Calculated properties

oxygen vacancy near the a-HfO2/a-In2O3 interface (at a depth of 4.2 Å in amorphous HfO2 from interface 2, 3-fold coordinated by Hf) was studied in HSE06 (remark: one site in one model), where its net spin moment (charge state +2) equals 0.00 μB and its shortest distance across the vacancy, Hf-Hf (charge state +2) equals 4.11 Å. Within r2SCAN, Mg on In's site next to a vacancy of O in bixbyite In2O3 [Ia-3] (in its lowest form at each charge) (remark: not checked against measurements) is found to have a lowest principal value of the elastic dipole (positive if it expands the crystal) (charge +1, Fermi level at the valence band top) of -4.6 eV, a middle principal value of the elastic dipole (positive if it expands the crystal) (charge +1, Fermi level at the valence band top) of -1.4 eV and a highest principal value of the elastic dipole (positive if it expands the crystal) (charge +1, Fermi level at the valence band top) of -0.2 eV.